Computed values

| crystal | system | theory | remark | result |
|---|---|---|---|---|
| Pca2₁ ZrO2 with 6.25% Ca on cation sites, compensated by vacancies on 3.12% of O sites | (001) film at +2% biaxial strain, one quasi-random Zr30Ca2O62 cell | r²SCAN | not checked against measurements; the polar phase is strongly distorted; linear only in small fields | tr(ε^S)/3 (static, relative) 52.7; clamped out-of-plane dielectric constant of the film (static) 89.1; static dielectric constant along the long a axis at fixed strain 24.7; clamped static relative permittivity along b 44.2; κ along the polar axis c (static, fixed strain) 89.1 |
| monoclinic ZrO2 | yttrium replacing zirconium (Y_{Zr}), net spin 2 μB at charge +1 and 1 μB at charge 0, in a metastable form at charge +1 | DD-r2SCAN | the same atoms are lower as another defect; the host itself traps this carrier about as well | charge-state transition level (+/0) referenced to the VBM 0.66 eV; charge-state transition level (+/0) under the CBM 5.35 eV |